DFT results

[r2SCAN+rVV10] BaAgN in No. 12: volume = 23.3 Å³ per atom
[DFT (r2SCAN)] DyRh2Si2 in No. 139: nearest neighbours (Rh–Si) = 2.38 Å, nearest neighbours (Dy–Si) = 3.10 Å
[DFT (r2SCAN)] TiNi9Al2 in No. 123: interband ε2 (3 eV) = 15, interband ε2 (5 eV) = 7.4
[DFT (r2SCAN)] NiIr3 in No. 187: states at Fermi level with spin-orbit coupling = 1.08 per eV per atom, cohesive energy with spin-orbit coupling = 5.87 eV/atom
[r2SCAN + spin-orbit coupling] C13H9ClN2O2 in No. 4: valence spin splitting = 0.00 meV, conduction spin splitting = 0.00 meV
[DFT (r2SCAN)] La3Ir3Ga2 in No. 63: states at Fermi level with spin-orbit coupling = 0.51 per eV per atom
[r2SCAN+U shifted to the HSE06 gap] YWO4 in No. 5: theoretical onset above band gap = 0.24 eV, onset of direct absorption at 10 per μm = 1.12 eV, direct absorption at 589 nm = 1.7 per μm, efficiency of an ideal solar cell 0.5 μm thick by direct absorption = 16.4 %
[DFT (r2SCAN)] YNbAl in P4/nmm: plasma frequency = 3.68 eV, rms Fermi velocity = 4.66 ×10⁵ m/s, resistivity times mean free path = 18.6 ×10⁻¹⁶ Ω m², lowest plasma frequency = 1.96 eV, highest plasma frequency = 4.28 eV, resistivity times mean free path along best axis = 14.2 ×10⁻¹⁶ Ω m²